Formula & System & Method & Remark & Result \\
\hline
the reaction cyclo[C(C(C)(CH2))CCHC(CH3)(O)CHCH]* → cyclo[C(C(C)(CH2))CCC(CH3)(O)CHCH]* + H* on Ru(10-11) & - & harmonic transition-state theory on optB88-vdW//rev-vdW-DF2 & the same calculation in rev-vdW-DF2 missed its lab check on barriers & log10 of the forward rate coefficient in s⁻¹ at 200 °C 7.8; log10 of the forward rate coefficient in s⁻¹ at 300 °C 8.8; log10 of the forward rate coefficient in s⁻¹ at 400 °C 9.5; log10(k$_{rev}$/s⁻¹) at 300 °C, per site at unit coverages 7.3 \\
formation of Mo(CH$_{3}$C(O)CC(CH$_{3}$)O)(acac)2* + OH* from Mo(acac)3* + O* over Mo(110) & acac: acetylacetonate & harmonic transition-state theory on RPBE//rev-vdW-DF2 & the barrier may be too low, as DFT didn't follow the whole path & log10 of the site-normalized forward rate constant in s⁻¹ at unit coverages, 200 °C -5.5; log10 of the site-normalized forward rate constant in s⁻¹ at unit coverages, 300 °C -2.4; log10 of the site-normalized forward rate constant in s⁻¹ at unit coverages, 400 °C -0.1; log10(k$_{rev}$/s⁻¹) at 300 °C, per site at unit coverages 7.2 \\